First-principles data

At the r²SCAN+rVV10 level, tetragonal cuprous iodide shows a magnetic moment per atom of 0.00 μB per atom.
At the r2SCAN meta-GGA level, DyOsB2 (Pnma, orthorhombic) (remark: 4f moments left out) shows a magnetic moment per atom of 0.00 μB per atom.
According to HSE06 hybrid DFT, K2LuScS4 (R-3m, rhombohedral) has a magnetic moment per atom of 0.00 μB per atom.
At the r2SCAN meta-GGA level, ScAlN2 (R-3m) shows a magnetic moment per atom of 0.00 μB per atom.
According to DFT (PBEsol), Tm4RhHg3 (P4/mmm, tetragonal) (remark: 4f moments left out) has a magnetic moment per atom of 0.00 μB per atom.
According to r2SCAN meta-GGA, NaLa(CO3)2 (Pmc21, orthorhombic) has a magnetic moment per atom of 0.00 μB per atom.
According to r²SCAN+rVV10, BaBiO2I (I4mm, tetragonal) has a magnetic moment per atom of 0.00 μB per atom.
At the r²SCAN+rVV10 level, RbICl (I4/mmm) shows a magnetic moment per atom of 0.00 μB per atom.
At the r2SCAN meta-GGA level, SrPa2Pt3P3 (P-6m2, hexagonal) shows a magnetic moment per atom of 0.00 μB per atom.
At the r2SCAN meta-GGA level, YbGa3 (Pm-3m, cubic) shows a magnetic moment per atom of 0.00 μB per atom.
At the r2SCAN meta-GGA level, Ca2PtTiO6 (P21/c, monoclinic) shows a magnetic moment per atom of 0.00 μB per atom.
According to r2SCAN meta-GGA, V3N2 (R-3m) has a magnetic moment per atom of 0.00 μB per atom.
According to r²SCAN+rVV10, TlTaBr8 (P-1, triclinic) has a magnetic moment per atom of 0.00 μB per atom.
At the r²SCAN+rVV10 level, demicheleite-(I) (bismuth sulfide iodide) shows a magnetic moment per atom of 0.00 μB per atom.
According to r²SCAN+rVV10, K2CdSn (Cmcm, orthorhombic) has a magnetic moment per atom of 0.00 μB per atom.
At the r2SCAN meta-GGA level, Ra2Mg (I4/mmm, tetragonal) shows a magnetic moment per atom of 0.00 μB per atom.
At the r²SCAN+rVV10 level, KBe2Sb2 (I4/mmm, tetragonal) shows a magnetic moment per atom of 0.00 μB per atom.
At the r2SCAN meta-GGA level, SmTh (R-3m, rhombohedral) (remark: 4f moments left out) shows a magnetic moment per atom of 0.00 μB per atom.
According to HSE06 hybrid DFT, CdO (cadmium(II) oxide) (P42/mnm, tetragonal) has a magnetic moment per atom of 0.00 μB per atom.
At the r²SCAN+rVV10 level, K2Pd3Te4 (R-3m, rhombohedral) shows a magnetic moment per atom of 0.00 μB per atom.
At the r2SCAN meta-GGA level, Pd3Tl2Se2 (R-3m, rhombohedral) shows a magnetic moment per atom of 0.00 μB per atom.
At the r2SCAN meta-GGA level, CaY2H4O2 (Imm2, orthorhombic) shows a magnetic moment per atom of 0.00 μB per atom.
At the r2SCAN meta-GGA level, Ti2PtH2 (I4/mmm, tetragonal) (remark: the magnetic order is undecided) shows a magnetic moment per atom of 0.19 μB per atom.
At the r2SCAN meta-GGA level, ordered Sr0.5Ca0.5Tl7 (P4mm, tetragonal) shows a magnetic moment per atom of 0.00 μB per atom.